Simulation summary

Calculations on Cu2CdSiTeS3 [Cm] with r²SCAN shifted to the HSE06 gap yield a real part of the refractive index for E ∥ b at 589 nm of 2.84, a refractive index at 589 nm in a direction 23° from the a axis of 2.98 and a refractive index at 589 nm at 59° to the c axis of 3.02. Calculations on La5Re2O12 [C2/m] with r²SCAN shifted to the HSE06 gap yield a refractive index at 589 nm at 39° to the c axis of 2.08, a refractive index for 589 nm light polarised at an angle of 44° to the b-axis of 2.13 and a refractive index at 589 nm in a direction 19° from the a axis of 2.24. With r²SCAN+rVV10 shifted to the HSE06 gap, we obtain for YSbTe [Pnma] an a-axis refractive index at 589 nm of 5.28, a real part of the refractive index for E ∥ b at 589 nm of 4.44 and a refractive index along the c axis at 589 nm of 4.04. With r²SCAN shifted to the HSE06 gap + spin-orbit coupling, we obtain for RbScPo2 [R-3m] an ordinary index n_o at 589 nm (E ⊥ c) of 3.31 and a refractive index along the c axis at 589 nm of 3.08. Calculations on aravaipaite (Pb3AlF9·H2O) [P-1] with r²SCAN shifted to the HSE06 gap + spin-orbit coupling yield a refractive index at 589 nm at 28° to the c axis of 1.76, a refractive index at 589 nm in a direction 15° from the a axis of 1.76 and a refractive index for 589 nm light polarised at an angle of 14° to the b-axis of 1.77. With r²SCAN shifted to the HSE06 gap, we obtain for InSbO3 [R3m] an ordinary index n_o at 589 nm (E ⊥ c) of 2.08 and a refractive index along the c axis at 589 nm of 2.03. Calculations on CsZn2AsH2 [Cmcm] with r²SCAN shifted to the HSE06 gap yield an a-axis refractive index at 589 nm of 2.25, a real part of the refractive index for E ∥ b at 589 nm of 2.37 and a refractive index along the c axis at 589 nm of 2.41. Calculations on CsGeTaS5 [P-1] with r²SCAN+rVV10 shifted to the HSE06 gap yield a refractive index for 589 nm light polarised at an angle of 40° to the b-axis of 2.62, a refractive index for 589 nm light polarised at an angle of 52° to the b-axis of 2.84 and a refractive index at 589 nm in a direction 14° from the a axis of 3.67. Calculations on BiScIrO6 [P-31c] with r²SCAN shifted to the HSE06 gap yield an ordinary index n_o at 589 nm (E ⊥ c) of 2.21 and a refractive index along the c axis at 589 nm of 2.26. With r²SCAN+rVV10 shifted to the HSE06 gap, we obtain for TlPuS2 [P63/mmc] an ordinary index n_o at 589 nm (E ⊥ c) of 2.79 and a refractive index along the c axis at 589 nm of 2.54. Calculations on Cs2Tl2MnCl6 [C2/m] with r²SCAN+U+rVV10 shifted to the HSE06 gap yield a refractive index at 589 nm in a direction 47° from the a axis of 1.82, a refractive index at 589 nm at 25° to the c axis of 1.85 and a real part of the refractive index for E ∥ b at 589 nm of 1.85. With r²SCAN shifted to the HSE06 gap, we obtain for SrGeIrO6 [P-31c] an ordinary index n_o at 589 nm (E ⊥ c) of 3.35 and a refractive index along the c axis at 589 nm of 2.29. Calculations on C16H20O3 [P-1] with r²SCAN+rVV10 shifted to the HSE06 gap yield a refractive index for 589 nm light polarised at an angle of 26° to the b-axis of 1.56, a refractive index at 589 nm in a direction 30° from the a axis of 1.85 and a refractive index at 589 nm at 16° to the c axis of 2.15. Calculations on Ba2Ta3WO12 [R-3m] with r²SCAN+U shifted to the HSE06 gap yield an ordinary index n_o at 589 nm (E ⊥ c) of 2.26 and a refractive index along the c axis at 589 nm of 2.32. With r²SCAN shifted to the HSE06 gap, we obtain for A-type Dy2O3 an ordinary index n_o at 589 nm (E ⊥ c) of 2.04 and a refractive index along the c axis at 589 nm of 2.00. When Dy2O3 (C, Ia-3) is measured, the refractive index is 1.974 (at 589 nm). Calculations on K2Bi(IO3)5 [Aem2] with r²SCAN shifted to the HSE06 gap + spin-orbit coupling yield an a-axis refractive index at 589 nm of 2.04, a real part of the refractive index for E ∥ b at 589 nm of 2.09 and a refractive index along the c axis at 589 nm of 2.05. Calculations on K5CoO2Se [P4/mmm] with r²SCAN+rVV10 shifted to the HSE06 gap yield an ordinary index n_o at 589 nm (E ⊥ c) of 2.01 and a refractive index along the c axis at 589 nm of 1.80. Calculations on K5CuO2Se [P4/mmm] with r²SCAN+rVV10 shifted to the HSE06 gap yield an ordinary index n_o at 589 nm (E ⊥ c) of 1.80 and a refractive index along the c axis at 589 nm of 1.83. Calculations on Rb4CaBr6 [R-3c] with r²SCAN+rVV10 shifted to the HSE06 gap yield an ordinary index n_o at 589 nm (E ⊥ c) of 1.69 and a refractive index along the c axis at 589 nm of 1.70. Calculations on RaCN2 [R-3m] with r²SCAN shifted to the HSE06 gap yield an ordinary index n_o at 589 nm (E ⊥ c) of 1.65 and a refractive index along the c axis at 589 nm of 2.09. With r²SCAN+rVV10 shifted to the HSE06 gap, we obtain for C12H19N3O3 [P21] a refractive index at 589 nm in a direction 25° from the a axis of 1.59, a refractive index at 589 nm at 23° to the c axis of 1.71 and a real part of the refractive index for E ∥ b at 589 nm of 1.72. Calculations on AgNpO2(SeO3) [P-1] with r²SCAN shifted to the HSE06 gap yield a refractive index at 589 nm in a direction 31° from the a axis of 1.95, a refractive index at 589 nm at 46° to the c axis of 1.99 and a refractive index for 589 nm light polarised at an angle of 45° to the b-axis of 2.08. Calculations on HgTcF6 [C2/m] with r²SCAN+rVV10 shifted to the HSE06 gap yield a real part of the refractive index for E ∥ b at 589 nm of 1.67, a refractive index at 589 nm at 31° to the c axis of 1.79 and a refractive index at 589 nm in a direction 41° from the a axis of 1.87. Calculations on Na2NiCl2F2 [C2/m] with r²SCAN+U shifted to the HSE06 gap yield a refractive index at 589 nm in a direction 57° from the a axis of 1.57, a refractive index at 589 nm at 27° to the c axis of 1.65 and a real part of the refractive index for E ∥ b at 589 nm of 1.67. Calculations on C12H16I3KMnO15 [P1] with r²SCAN+U+rVV10 shifted to the HSE06 gap yield a refractive index at 589 nm in a direction 49° from the a axis of 1.68, a refractive index for 589 nm light polarised at an angle of 37° to the b-axis of 1.69 and a refractive index at 589 nm in a direction 45° from the a axis of 2.27. Calculations on LuHCl2 [P63/mmc] with r²SCAN+rVV10 shifted to the HSE06 gap yield an ordinary index n_o at 589 nm (E ⊥ c) of 2.06 and a refractive index along the c axis at 589 nm of 1.95. With r²SCAN+rVV10 shifted to the HSE06 gap, we obtain for Sc2Te3 [Fdd2] an a-axis refractive index at 589 nm of 3.29, a real part of the refractive index for E ∥ b at 589 nm of 4.06 and a refractive index along the c axis at 589 nm of 3.45. With r²SCAN shifted to the HSE06 gap, we obtain for Cs2TaClF6 [C2/m] a refractive index at 589 nm normal to the ab plane of 1.54, an a-axis refractive index at 589 nm of 1.56 and a real part of the refractive index for E ∥ b at 589 nm of 1.56. With r²SCAN+rVV10 shifted to the HSE06 gap, we obtain for C13H12O2 [P-1] a refractive index for 589 nm light polarised at an angle of 33° to the b-axis of 1.56, a refractive index at 589 nm in a direction 55° from the a axis of 1.93 and a refractive index at 589 nm at 30° to the c axis of 2.68. With r²SCAN shifted to the HSE06 gap, we obtain for Tl2BiU3O12 [R-3m] an ordinary index n_o at 589 nm (E ⊥ c) of 2.44 and a refractive index along the c axis at 589 nm of 4.00. With r²SCAN+rVV10 shifted to the HSE06 gap, we obtain for (CH3NH3)2NaRuCl6 [C2/m] a refractive index at 589 nm in a direction 44° from the a axis of 1.78, a refractive index at 589 nm at 44° to the c axis of 1.81 and a real part of the refractive index for E ∥ b at 589 nm of 1.84. Calculations on BiNiAtO6 [P-31c] with r²SCAN+U shifted to the HSE06 gap yield an ordinary index n_o at 589 nm (E ⊥ c) of 2.30 and a refractive index along the c axis at 589 nm of 2.33.